LaScSi2O7 in C2, at 8 GPa; PBEsol; longest center-to-vertex distance in the La coordination polyhedron 2.534 Å; relative change in volume ΔV/V0 -5.914 %